First-principles data

compound; symmetry; system; theory; remark; result
MgAl₂O₄; Cmcm; substitutional P impurity at the O site (next to 2 Al and 2 Mg), 1 in 40; DFT-HSE06; -; "calculated largest energy gap near the Fermi level 2.417 eV; calculated energy gap between occupied and unoccupied states 2.417 eV; M_tot per cell 1 Bohr magnetons; max. atomic spin moment m_s 0.408 Bohr magnetons"
Fe₇Ni₂; -; film, in (0001) orientation,, about 7 Å thick ({111} on the underlying cubic axes), with Ru for the outermost Fe; DFT-PBEsol; -; electron work function 4.31 eV
SnSSe; P6₃mc; ultrathin sheet, 4 layers; rev-vdW-DF2; doubtful; electron affinity χ 6.40 eV
MgGa₅(110) surface; C2/m; 11.0 Å film; DFT-r2SCAN; -; electron work function 4.31 eV